rev-vdW-DF2 predicts that Ta(CH3)3Cl2/Si-terminated TaSi2(10-12) with an H precoverage of 13.8 nm⁻² (1.53 nm² cell) has a Ta-C bond length within the adsorbate of 2.15 Å and a longest Ta-Cl bond length within the adsorbate of 2.34 Å.